According to HSE06+D3, Mg2In2Se4S (space group P-3m1, #164) has a volume of 23.8 Å³ per atom.

At the r²SCAN level, a (121) slab of Ca2Rh3Ga5 intermetallic (space group Ibam, #72) shows a surface energy of 1.20 J/m².

According to r²SCAN, an AgSbS(201) slab (space group Pnma, #62) has a surface energy of 0.31 J/m².

At the r²SCAN level, a (100) slab of PbGa26N27 (lead gallium nitride) (space group Fm-3m, #225) shows a surface energy of 0.72 J/m².

At the r²SCAN level, GdSc2N3 (space group P-3m1) shows a volume of 12.7 Å³ per atom.

At the r²SCAN level, Ba4GaO (barium gallium oxide) (space group P2_1/m, #11) shows a volume of 41.2 Å³ per atom.

Experiment gives MgSn(SO4)3 (rhombohedral) a density of 3.2 g/cm³. At the r2SCANh level, MgSn(SO4)3 (space group R3c, #161) shows a calculated least direct gap of 4.52 eV, a calculated band gap with spin-orbit coupling of 4.53 eV, a density of 3.05 g/cm³ and an energy above competing phases of -27 meV/atom.

At the r²SCAN level, ScGa24B7N32 (space group P1, #1) (spin-paired calculation) shows a volume of 10.4 Å³ per atom.

At the r²SCAN level, Sc2GeO5 (space group C2/c, #15) shows a hole self-trapping energy of 1.053 eV and a depth of the self-trapped hole's level of 2.47 eV.

According to a learned potential (on structures that it relaxed and DFT didn't), KTaO3 (potassium tantalum oxide) (space group Pm-3m, #221) (ion: O, by: vacancy, directions: 3) has a migration barrier for O by vacancies in all three directions, by a learned potential of 1.01 eV.

At the G0W0 with the Wannier-Mott model (from r2SCAN) level, Mo2Te3Se (space group P21/m) (remark: with the binding by the Wannier-Mott model) shows an energy of the lowest direct exciton by G0W0 and the Bethe-Salpeter equation of 1.13 eV.

At the DD-r2SCANH with spin-orbit coupling level, KLi2PSe4 (space group I-42m, #121) shows a calculated band gap of 2.97 eV.